Calculated properties

[HSE06@PBE] AgGaTe2 in I-42d: calculated energy gap = 1.1 eV; vs experimental value: band gap 1.31 eV (chalcopyrite, 300 K, direct)
[PBEsol] antifluorite Na₂Te, -1% uniaxial strain parallel to [001]: calculated energy gap = 2.0 eV